Calculated properties

quartz (silica) (P3_221), Fe-on-Si substitution, charge -1, spin 5/2, about C2 symmetry, nucleus: O with 2 Si at 1.61 to 1.63 Å, 4.31 Å from the atom with the most spin, mean of 2 alike; PBEsol on HSE06 geometries; isotropic ¹⁷O hyperfine coupling a -0.47 MHz; axial ¹⁷O hyperfine coupling b (A∥ = a + 2b) -0.32 MHz; quadrupole coupling eQVzz/h of ¹⁷O -4.79 MHz; net spin on the atom (in its Voronoi cell) 0.008 electrons
monoclinic hafnium oxide (P2_1/c), In-on-Hf substitution, charge +1, spin 1, about C1 symmetry, nucleus: O with 3 Hf at 2.04 to 2.16 Å, 2.65 Å from the atom with the most spin; DD-PBE0 on HSE06 geometries (remark: a lower, rearranged state exists); isotropic ¹⁷O hyperfine coupling a -6.63 MHz; axial ¹⁷O hyperfine coupling b (A∥ = a + 2b) -7.85 MHz; quadrupole coupling eQVzz/h of ¹⁷O -1.70 MHz; net spin on the atom (in its Voronoi cell) 0.091 electrons
θ-Al2O3 (C2/m), N on O's site, charge +2, spin 1/2, on the O site with 3 Al at a mean 1.83 Å, about C1 symmetry, nucleus: O with 1 N at 1.38 Å and 2 Al at 1.85 to 2.24 Å, 1.38 Å from the atom with the most spin; DD-PBE0 on HSE06 geometries; isotropic ¹⁷O hyperfine coupling a -26.2 MHz; axial ¹⁷O hyperfine coupling b (A∥ = a + 2b) -35.4 MHz; quadrupole coupling eQVzz/h of ¹⁷O -11.9 MHz; net spin on the atom (in its Voronoi cell) 0.185 electrons
IGZO (P2/m), complex formed by a F-on-O substitution and a N-on-O substitution, Ga and Zn ordered in rows, charge +1, spin 1/2, on the O site with 2 Ga and 2 Zn at a mean 2.03 Å and the O site with 3 In and 1 Zn at a mean 2.12 Å, about Cs symmetry, nucleus: O with 1 Ga at 1.96 Å and 3 In at 2.19 to 2.24 Å, 2.81 Å from the atom with the most spin, mean of 2 alike; PBEsol on HSE06 geometries; isotropic ¹⁷O hyperfine coupling a -5.00 MHz; axial ¹⁷O hyperfine coupling b (A∥ = a + 2b) -5.92 MHz; quadrupole coupling eQVzz/h of ¹⁷O -1.33 MHz; net spin on the atom (in its Voronoi cell) 0.034 electrons